Compound; Symmetry; System; Functional; Result
Pd4Ge; P-1; (011) surface; RPBE; work function 4.7 eV
ZnIn4P4S; R3m; Si on P's site; the study of a defect (r2SCAN+rVV10, against HSE06's band edges); defect's formation energy in mid-gap, under the growth that favours it 0.77 eV